At the r2SCAN level, Al<sub>3</sub>Sc (scandium trialuminide) (Pm-3m) (L1_2 structure, uniaxial strain normal to (111), lateral lattice fixed) shows a ΔV/V<sub>0</sub> at 18% tensile strain of 18.0 %, a ΔV/V<sub>0</sub> at 21% tensile strain of 21.0 % and a ΔV/V<sub>0</sub> at 24% tensile strain of 24.0 %.
According to rev-vdW-DF2, Si<sub>3</sub>H<sub>8</sub>* + F* → SiH<sub>3</sub>SiH<sub>2</sub>SiH<sub>2</sub>* + HF* on Mo<sub>3</sub>Si(110) (Si termination, precovered with 14.8 F per nm²) (surface cell area 1.35 nm²) (remark: this method missed its lab check on clean surfaces' barriers; the layer has a lower arrangement that the search missed; the barrier may be too high, as the path starts above the reactants' lowest state; the surface itself rearranges; the layer rearranges into a higher form than its reference, and a lower one may exist; may include a further rebuilding of the surface; it binds differently on the clean surface) has a transition-state destabilization relative to the clean surface, both energies referenced to the gas (positive = less stable) of 3.06 eV.
According to HSE06+D3(BJ)//r2SCAN+rVV10, a 4-atom Pd cluster on monolayer 1T-PtSe2 (lowest form found, unreacted with the surface) (remark: the same calculation in r2SCAN+rVV10 missed its lab check; rests on an intact structure that is metastable against reacting with the surface) has an E<sub>frag</sub> (2 + 2 atoms, fragments adsorbed) of 0.68 eV.
At the r2SCAN+rVV10 level, a single Sn adatom at a close-packed step of Au(100) (remark: this method missed its lab check on metal adatoms) shows an E<sub>ad</sub> at the lower side of the step edge (isolated-atom reference, negative = stable) of -4.409 eV.